First-principles data

1. Sc5Al2P7 in C2/m, -2% biaxial strain in the (010) plane: LAK DOS within ~0.4 eV of E_F 0.088 states/eV per atom
2. Ni₃Pt₂CoSi₆ in P4mm: DFT (PBEsol) DOS within ~0.4 eV of E_F 0.297 states/eV per atom, modulus of rigidity (Hill average) 72.04 GPa, E_VRH 192.7 GPa, C11 220.4 GPa, C12 196.0 GPa, C13 138.6 GPa
3. PbSi₅Ge₆ in P3m1, +1% uniaxial deformation along [0001]: DFT (PBE) DOS within ~0.4 eV of E_F 0.134 states/eV per atom, total energy per atom referenced to zero strain 0.631 meV atom⁻¹, uniaxial normal stress (compression negative) 0.969 GPa
4. Mo₃NbS₈ in Imm2, +2.4% (010) biaxial strain: DFT-LDA (remark: doubtful) DOS within ~0.4 eV of E_F 0.234 states/eV per atom
5. ordered W₀.₃₇₅Mo₀.₆₂₅N in C2/m: DFT (PBEsol) DOS within ~0.4 eV of E_F 0.444 states/eV per atom, modulus of rigidity (Hill average) 247.4 GPa, E_VRH 613.6 GPa, Poisson's ratio (Voigt–Reuss–Hill average) 0.240, polycrystalline longitudinal elastic wave velocity v_l 7.743 km s⁻¹, speed of sound (shear waves, polycrystal) 4.529 km s⁻¹
6. Chevrel phase CaMo₆S₈, +0.8% uniaxial deformation along [0001]: rev-vdW-DF2 (remark: doubtful) DOS within ~0.4 eV of E_F 0.452 states/eV per atom
7. Ni₅PdPt₃Fe₃ in Pm, +1.5% axial strain along [100] at fixed cross-section: DFT (PBE) DOS within ~0.4 eV of E_F 0.947 states/eV per atom, spin polarization P close to the Fermi level -54.65 %, largest atomic spin magnetic moment 3.100 μ_B, total energy per atom referenced to zero strain 2.624 meV atom⁻¹, uniaxial normal stress (compression negative) 4.524 GPa
8. BiLi₄Ag₂Sb in P4/nmm, +0.5% uniaxial deformation along [100]: DFT (PBEsol) DOS within ~0.4 eV of E_F 0.177 states/eV per atom, total energy per atom referenced to zero strain 0.097 meV atom⁻¹, uniaxial normal stress (compression negative) 0.360 GPa
9. ordered Si₀.₅Ge₂.₅Sb₄ in Pm: rSCAN DOS within ~0.4 eV of E_F 0.244 states/eV per atom
10. CrTiMo₂N₄ in P2/m: r2SCAN meta-GGA DOS within ~0.4 eV of E_F 0.431 states/eV per atom, largest atomic spin magnetic moment 2.359 μ_B
11. Mo₆BaS₈ in R-3: WC (remark: doubtful) DOS within ~0.4 eV of E_F 0.478 states/eV per atom
12. VHfS₄ in P-6m2, opposite spins on successive (0001) layers: PBE+D3(BJ) DOS within ~0.4 eV of E_F 0.340 states/eV per atom, largest atomic spin magnetic moment 0.822 μ_B, total energy referenced to the ferromagnetically initialised calculation 2.60 meV per V atom
13. Ir₃La in R-3m, at p = 4 GPa: vdW-DF-cx DOS within ~0.4 eV of E_F 0.896 states/eV per atom
14. LiMg14Ga in Amm2: revPBE DOS within ~0.4 eV of E_F 0.372 states/eV per atom
15. filled skutterudite Fe₄LaSb₁₂: DFT (PBE) (remark: doubtful) DOS within ~0.4 eV of E_F 0.369 states/eV per atom, spin polarization P close to the Fermi level -43.52 %
16. Sn₃Cd₃Zn₂O₈ in P4mm: r2SCAN+D3(BJ) DOS within ~0.4 eV of E_F 0.172 states/eV per atom